Computed values

According to r2SCAN-D4//ωB97X-D3(BJ), dissociative electron attachment to gas-phase GaCl2(NiPr2) yielding Cl⁻ and GaCl(NiPr2) (remark: not checked against measurements) has a 0 K thermochemical threshold energy of 0.71 eV. At the r2SCAN-D4//ωB97X-D3(BJ) level, the gas-phase dissociative ionization e⁻ + NbCl5(PMe3) → NbCl5 + PMe3⁺ + 2 e⁻ (remark: not checked against measurements) shows a 0 K thermochemical threshold energy of 8.78 eV. At the PBE0-D3(BJ)//ωB97X-D3(BJ) level, the gas-phase dissociative ionization e⁻ + Y(NMe2)2(OH) → Y(NMe2)2⁺ + OH + 2 e⁻ (remark: not checked against measurements) shows a 0 K thermochemical threshold energy of 10.34 eV. At the PBE0-D3(BJ)//ωB97X-D3(BJ) level, the gas-phase dissociative ionization e⁻ + YCp2Br → YCp2⁺ + Br + 2 e⁻ (remark: not checked against measurements) shows a 0 K thermochemical threshold energy of 9.59 eV. At the ωB97M-V//ωB97X-D3(BJ) level, the gas-phase dissociative electron attachment e⁻ + Sc(tBu)Cl2 → ScCl2⁻ + tBu (remark: not checked against measurements) shows a 0 K thermochemical threshold energy of 1.01 eV. At the PBE0-D3(BJ)//ωB97X-D3(BJ) level, the gas-phase dissociative electron attachment e⁻ + SbCl2(NEt2) → SbCl2⁻ + NEt2 (remark: not checked against measurements; a ground state's spin is unsure) shows a 0 K thermochemical threshold energy of 0.49 eV. At the B2GP-PLYP-D3(BJ)//ωB97X-D3(BJ) level, the gas-phase dissociative electron attachment e⁻ + Hf(SiH3)(NMe2)3 → Hf(NMe2)3⁻ + SiH3 (remark: not checked against measurements) shows a 0 K thermochemical threshold energy of 2.97 eV. At the r2SCAN-D4//ωB97X-D3(BJ) level, the gas-phase dissociative ionization e⁻ + MnCp(CO)2(PF3) → Mn(CO)2(PF3)⁺ + Cp + 2 e⁻ (remark: not checked against measurements; the double hybrid and the other functionals disagree) shows a 0 K thermochemical threshold energy of 12.14 eV. At the CCSD(T)//ωB97X-D3(BJ) level, the gas-phase dissociative ionization e⁻ + AcOtBu → (CH3)3COC(O)CH2⁺ (rearranged) + H + 2 e⁻ (parent molecule: tert-butyl acetate) shows a 0 K thermochemical threshold energy of 12.12 eV. At the PBE0-D3(BJ)//ωB97X-D3(BJ) level, the gas-phase dissociative electron attachment e⁻ + MnCp(CO)(PF3) → Mn(CO)(PF3)⁻ + Cp (remark: not checked against measurements; the double hybrid and the other functionals disagree; a ground state's spin is unsure) shows a 0 K thermochemical threshold energy of 2.37 eV. At the ωB97M-V//ωB97X-D3(BJ) level, the gas-phase ion-pair formation e⁻ + V(NMe2)3 → V(NMe2)2⁻ + NMe2⁺ (rearranged) + e⁻ (remark: not checked against measurements; a ground state's spin is unsure) shows a 0 K thermochemical threshold energy of 8.48 eV. At the CCSD(T)//ωB97X-D3(BJ) level, the gas-phase dissociative ionization e⁻ + GaCl2(OiPr) → GaCl(OiPr) + Cl⁺ + 2 e⁻ (remark: not checked against measurements) shows a 0 K thermochemical threshold energy of 17.17 eV. According to r2SCAN-D4//ωB97X-D3(BJ), the gas-phase ion-pair formation e⁻ + NiCl2(tmeda) → NiCl2⁻ + tmeda⁺ + e⁻ (tmeda: tetramethylethylenediamine) (remark: not checked against measurements) has a 0 K thermochemical threshold energy of 6.28 eV. At the B2GP-PLYP-D3(BJ)//ωB97X-D3(BJ) level, the gas-phase ion-pair formation e⁻ + CrO2(OiPr)2 → CrO2(OiPr)⁻ + OiPr⁺ (rearranged) + e⁻ (remark: not checked against measurements; the double hybrid and the other functionals disagree) shows a 0 K thermochemical threshold energy of 7.96 eV. According to B2GP-PLYP-D3(BJ)//ωB97X-D3(BJ), the gas-phase dissociative ionization e⁻ + LaCl2(NEt2) → LaCl2⁺ + NEt2 + 2 e⁻ (remark: not checked against measurements) has a 0 K thermochemical threshold energy of 9.73 eV. According to ωB97M-V//ωB97X-D3(BJ), the gas-phase dissociative electron attachment e⁻ + SeH(NEt2) → SeH + NEt2⁻ (remark: not checked against measurements) has a 0 K thermochemical threshold energy of 1.29 eV. According to PBE0-D3(BJ)//ωB97X-D3(BJ), the gas-phase dissociative ionization e⁻ + Ni(vtms)(CO)3 → Ni(vtms)(CO)2⁺ + CO + 2 e⁻ (vtms: vinyltrimethylsilane) (remark: not checked against measurements; the double hybrid and the other functionals disagree) has a 0 K thermochemical threshold energy of 7.99 eV. According to r2SCAN-D4//ωB97X-D3(BJ), the gas-phase ion-pair formation e⁻ + SePhCl → SePh⁺ + Cl⁻ + e⁻ (remark: not checked against measurements) has a 0 K thermochemical threshold energy of 7.01 eV. According to r2SCAN-D4//ωB97X-D3(BJ), electron-attachment-induced C2H4 loss from gas-phase Cr(C2H4)(CO)5 giving Cr(CO)5⁻ (remark: not checked against measurements) has a 0 K thermochemical threshold energy of -1.18 eV. At the CCSD(T)//ωB97X-D3(BJ) level, dissociative electron attachment to gas-phase ReCl5 yielding Cl⁻ and ReCl4 (remark: not checked against measurements) shows a 0 K thermochemical threshold energy of -0.91 eV. According to CCSD(T)//ωB97X-D3(BJ), the gas-phase dissociative ionization e⁻ + Rh(SiH3)(CO)3 → Rh(CO)3 + SiH3⁺ + 2 e⁻ (remark: not checked against measurements) has a 0 K thermochemical threshold energy of 11.02 eV. According to CCSD(T)//ωB97X-D3(BJ), the gas-phase dissociative ionization e⁻ + ZnMe2(NHMe2) → ZnMe2 + HNMe2⁺ + 2 e⁻ (remark: not checked against measurements) has a 0 K thermochemical threshold energy of 8.78 eV. At the CCSD(T)//ωB97X-D3(BJ) level, the gas-phase ion-pair formation e⁻ + Ir(NMe2) → Ir⁻ + NMe2⁺ (rearranged) + e⁻ (remark: not checked against measurements) shows a 0 K thermochemical threshold energy of 6.97 eV. According to CCSD(T)//ωB97X-D3(BJ), the gas-phase dissociative ionization e⁻ + PPhCl2 → PPhCl + Cl⁺ + 2 e⁻ (remark: not checked against measurements) has a 0 K thermochemical threshold energy of 16.15 eV.